Calculated properties

Within r2SCAN meta-GGA, Co2CaP2 (space group P-3m1, no. 164) is found to have an E_form of -0.76 eV per atom.
Within r2SCAN meta-GGA, SnV2Nb (space group P4/mmm, no. 123) is found to have a mean ε2 over 800–2500 nm (interband only, no Drude term) of 29.
Within HSE06 hybrid DFT, Pa2Mn3O8 (space group C2/m, no. 12) is found to have a theoretical Eg of 2.60 eV.
Within r2SCAN meta-GGA, Sn2GaGe (space group I-42d, no. 122) is found to have a Sn 5p orbital occupancy per atom of 2.4, a centre of gravity of the occupied Sn 5p states with respect to the Fermi energy of -2.56 eV, a Ge 4s orbital occupancy per atom of 1.4, a centre of gravity of the occupied Ge 4s states with respect to the Fermi energy of -8.39 eV, a Ge 4p orbital occupancy per atom of 2.8 and a centre of gravity of the occupied Ge 4p states with respect to the Fermi energy of -2.60 eV.
Within r2SCAN meta-GGA, Ga5IrY (space group P4/mmm, no. 123) is found to have an absorption cross section per unit volume of a small sphere in water from 400 to 700 nm of 15 μm²/μm³ and an absorption cross section per unit volume of a small sphere in water from 700 to 1350 nm of 5.3 μm²/μm³.
HfRe2 (space group P63/mmc) was studied in r2SCAN meta-GGA, where its Bader volume averaged over Hf sites equals 13.3 Å3 and its Bader volume averaged over Re sites equals 19.0 Å3.
Within r2SCAN+rVV10, RbCeTe4 (space group P4/nbm) is found to have a convex hull distance ΔE_hull of 5 meV atom⁻¹, a cohesion energy of 3.67 eV per atom, a density of 5.56 g/cm3 and a formation energy per atom including spin-orbit coupling of -1.127 eV per atom.
GaZn2Sr3 (space group P4/mmm, no. 123) was studied in r2SCAN meta-GGA, where its interband contribution to ε2 at 3 eV equals 3.9 and its interband contribution to ε2 at 5 eV equals 4.7.
barium divanadate (space group C2/m, no. 12) was studied in r2SCAN meta-GGA, where its density equals 4.02 g/cm3.
ordered Hg0.25Cd0.75S (space group P-43m, no. 215) was studied in r2SCAN+rVV10, where its Pugh ratio (K/G) equals 4.10, its longitudinal sound velocity vL equals 3.89 km/s, its S-wave velocity VS equals 1.67 km/s, its mean sound velocity vm equals 1.89 km/s, its Debye temperature equals 192 K and its minimal lattice thermal conductivity (k_min) equals 0.47 W/mK.
Within HSE06 hybrid DFT, BaAg2SiO4 (space group I222) is found to have a theoretical minimum vertical gap between the valence and conduction bands of 3.24 eV and a theoretical band gap with SOC of 2.04 eV.
Al3PdLa3Ge2 (space group P-62m, no. 189) was studied in r2SCAN meta-GGA, where its CIE L* equals 79, its color coordinate a* equals 0.00, its b* coordinate in CIELAB colour space equals 2 and its C* equals 2.